Calculated properties

methylated amorphous SiO2 (a model of SiOCH), with 2.8 Si-CH3 and 1.4 OH per nm², reaction O-H* + Ru(chd)(CO)3 → O-Ru(CO)3(chd·H)* (Ru(chd)(CO)3 = tricarbonyl(1,3-cyclohexadiene)ruthenium) at a full inhibitor layer of bis(dimethylamino)dimethylsilane (bound by SiMe2(NMe2)2 + H* → SiC4H12N* + C2H7N; 0.7 per nm²), 1.45 nm² cell, gas at 10 Pa | transition-state theory on optB88-vdW//r²SCAN+rVV10 (remark: not checked against measurements; from a constrained structure, not a true saddle; one patch of a glass that a learned potential made; the final products' energy is unknown; the slab may have a lower form; with estimated vibrations) | log10 of the net rate per site in s⁻¹, ignoring competing reactions (150 °C): -32.9 | log10 of the net rate per site in s⁻¹, ignoring competing reactions (250 °C): -27.1 | log10 of the net rate per site in s⁻¹, ignoring competing reactions (350 °C): -23.1
amorphous Si3N4 with surface densities of 4.3 NH2 and 4.3 NH per nm², reaction N-H* + ZrCp(NMe2)3 → N-Zr(C5H5)(NMe2)2* + HNMe2 (ZrCp(NMe2)3 = (cyclopentadienyl)tris(dimethylamido)zirconium), 1.16 nm² cell, gas at 10 Pa | transition-state theory on HSE06-D3(BJ)//r²SCAN+rVV10 (remark: r2SCAN+rVV10 missed its lab check on sticking probabilities; its edge-sharing tetrahedra may be unusually reactive; one patch of a glass that a learned potential made; the slab has a lower form) | log10 of the net rate per site in s⁻¹, ignoring competing reactions (150 °C): 3.7 | log10 of the net rate per site in s⁻¹, ignoring competing reactions (250 °C): 2.4 | log10 of the net rate per site in s⁻¹, ignoring competing reactions (350 °C): 1.3 | log10 of the net rate per site in s⁻¹, ignoring competing reactions (450 °C): 0.6
bare W(110), reaction Hf(NO3)4 → HfN4O12* (with its ring open) at a full inhibitor layer of acetic acid (bound by AcOH → C2H3O2* + ½ H2; 7.4 per nm²), 1.48 nm² cell, gas at 10 Pa | transition-state theory on rev-vdW-DF2//r²SCAN+rVV10 (remark: not checked against measurements; a higher saddle may lie on the way; an unconfirmed saddle; its electronic state is in doubt; other bonds change too; the adsorbed precursor is ionized, so this holds only at about one per cell; the inhibitors move aside, over an unknown barrier; with estimated vibrations) | log10 of the net rate per site in s⁻¹, ignoring competing reactions (150 °C): 1.6 | log10 of the net rate per site in s⁻¹, ignoring competing reactions (250 °C): 0.7 | log10 of the net rate per site in s⁻¹, ignoring competing reactions (350 °C): 0.2
bare Ru(0001) surface, reaction Hf(OtBu)4 → Hf(OtBu)3* + OtBu* (Hf(OtBu)4 = tetrakis(tert-butoxo)hafnium) at a full inhibitor layer of aniline (bound by aniline → C6H6N* + ½ H2; 1.9 per nm²), 1.57 nm² cell, gas at 10 Pa | transition-state theory on optB88-vdW//r²SCAN+rVV10 (remark: not checked against measurements; the product can fall back, so it assumes a further step that takes 1 s; with estimated vibrations) | log10 of the net rate per site in s⁻¹, ignoring competing reactions (150 °C): -5.7 | log10 of the net rate per site in s⁻¹, ignoring competing reactions (250 °C): -7.6 | log10 of the net rate per site in s⁻¹, ignoring competing reactions (350 °C): -9.2
a-HfO2 with an OH site density of 6.7 sites/nm², reaction O-[C3H9Si]* + Hf(OtBu)4 → O-Hf(OtBu)3* + [C3H9Si]OtBu (Hf(OtBu)4 = tetrakis(tert-butoxo)hafnium) at a full inhibitor layer of (dimethylamino)trimethylsilane (bound by SiMe3(NMe2) + H* → SiC3H9* + C2H7N; 2.5 per nm²), less one molecule per cell,, 1.19 nm² cell, gas at 10 Pa | transition-state theory on r²SCAN+rVV10 (remark: not checked against measurements; an unconfirmed saddle; crowded by its periodic images; one patch of a glass that a learned potential made; the separated products may be too high; with estimated vibrations) | log10 of the net rate per site in s⁻¹, ignoring competing reactions (150 °C): -16.5 | log10 of the net rate per site in s⁻¹, ignoring competing reactions (250 °C): -14.9 | log10 of the net rate per site in s⁻¹, ignoring competing reactions (350 °C): -13.8
amorphous Al2O3 with 7.2 OH per nm², reaction [C2H3O2]* + Mo(MeCp)(CO)2(NO) → [C2H3O2]Mo(MeCp)(CO)(NO)* + CO (Mo(MeCp)(CO)2(NO) = dicarbonyl(methylcyclopentadienyl)(nitrosyl)molybdenum) at a full inhibitor layer of acetic acid (bound by AcOH + OH* → C2H3O2* + H2O; 5.4 per nm²), less one molecule per cell,, 1.11 nm² cell, gas at 10 Pa | transition-state theory on HSE06-D3(BJ)//r²SCAN+rVV10 (remark: not checked against measurements; an unconfirmed saddle; one patch of a glass that a learned potential made; the reference layer relaxed to a lower form; the slab has a lower form; with estimated vibrations) | log10 of the net rate per site in s⁻¹, ignoring competing reactions (150 °C): -14.5 | log10 of the net rate per site in s⁻¹, ignoring competing reactions (250 °C): -12.0 | log10 of the net rate per site in s⁻¹, ignoring competing reactions (350 °C): -10.2